## Nb2GaC MAX phase in P63/mmc, +1.5% isotropic strain within the (0001) plane
HSE06 hybrid DFT results
N(E) within ~0.2 eV of EF: 0.351 states/eV per atom
strain-induced change in total energy: 4.745 meV atom⁻¹
mean in-plane normal stress in the tension-positive convention: 3.398 GPa

## CdZrAg in P63/mmc
DFT-LDA results
N(E) within ~0.2 eV of EF: 0.451 states/eV per atom

## IrCu in I41/amd, lattice fixed to that of IrRh
MS-B86bl results
N(E) within ~0.2 eV of EF: 1.013 states/eV per atom
Fermi velocity averaged over the Fermi surface: 2.804 10⁵ m/s

## RuPd2NiGe2 in P-4m2, uniaxial [001] strain of +1.5%, laterally clamped
HISS results
N(E) within ~0.2 eV of EF: 0.437 states/eV per atom

## TaS2 in R-3m
vdW-DF3-opt1 results
N(E) within ~0.2 eV of EF: 0.506 states/eV per atom
Fermi velocity averaged over the Fermi surface: 5.153 10⁵ m/s

## WAlO4 in Cmmm, -3% uniaxial strain along [001]
DFT-LDA results
N(E) within ~0.2 eV of EF: 0.208 states/eV per atom

## TiTaAl2 in Pmmm
LDA (VWN) results
N(E) within ~0.2 eV of EF: 0.652 states/eV per atom
Fermi velocity averaged over the Fermi surface: 4.117 10⁵ m/s

## Ti5VNiPd in Pmm2, +4.5% isotropic strain within the (100) plane
rMS-RPBEl results
N(E) within ~0.2 eV of EF: 1.196 states/eV per atom
strain-induced change in total energy: 46.24 meV atom⁻¹
mean in-plane normal stress in the tension-positive convention: 9.815 GPa